r2SCAN gives Ti₃ZnN (Cmcm, No. 63) a bulk modulus B of 160 GPa.

r2SCAN predicts that Y₄NiAu₃ (Amm2, No. 38) has a bulk modulus B of 87 GPa.

r2SCAN predicts that β-GaO(OH) has a bulk modulus B of 153 GPa.

r2SCAN predicts that Ho₂Be₂SiO₇ (P-42₁m, No. 113) has a bulk modulus B of 178 GPa.

r2SCAN+U gives NaRu₂V₃O₁₂ (P-1, No. 2) a bulk modulus B of 68 GPa.

r2SCAN+rVV10 gives Pd₅Pt₂ (C2/m, No. 12) a bulk modulus B of 213 GPa.

r2SCAN+rVV10 predicts that 3R beta-CuSCN has a bulk modulus B of 57 GPa.

r2SCAN predicts that Ca3ErPd4 (Im-3m) has a bulk modulus B of 72 GPa.

r2SCAN+rVV10 predicts that Ru₅Rh₄ (R-3m, No. 166) has a bulk modulus B of 321 GPa.

PBEsol predicts that Ba₂TiSi₂O₈ (P4bm, No. 100) has a bulk modulus B of 87 GPa. Experiment gives it a bulk modulus of 56.9 GPa (fresnoite, 298 K, adiabatic, constant electric field).

r2SCAN+U gives Ni₃₄Ti₃O₄₀ (I4/mmm, No. 139) a bulk modulus B of 191 GPa.

r2SCAN+U predicts that PtVO₄ (I4₁md, No. 109) has a bulk modulus B of 262 GPa.